{"formula": "CaGe2NbO7", "sg": "C2, monoclinic", "case": "300 K", "xc": "r2SCAN", "frequency below which heat is carried in 100 nm grains (50%) [cm-1]": 110, "frequency below which heat is carried in 100 nm grains (90%) [cm-1]": 352}
{"formula": "ST12 germanium", "xc": "r2SCAN", "mean on site force constant (Ge) [N/m]": 156}